Simulation summary

r²SCAN+D4 predicts that Lu2C3Cl2 (P-3m1) has a ρ of 5.78 g cm⁻³.
phonons alone in r²SCAN, at 300 K predicts that RbCu2Te2 (I4/mmm, No. 139) has an electron MFP at 300 K from r²SCAN of 8.0 nm.
r²SCAN+rVV10 gives MgMnCl6 (R3) (remark: the magnetic order is undecided) a highest magnetic moment on any atom of 2.90 Bohr magnetons, a net magnetization of 0.19 T and a magnetic energy difference ΔE = E_other − E_FM (lowest-energy other order) of 0.0 meV per magnetic atom.
hybrid DFT (HSE06) predicts that BaIn2Te4 (Cccm) has a calculated smallest direct gap of 1.84 eV.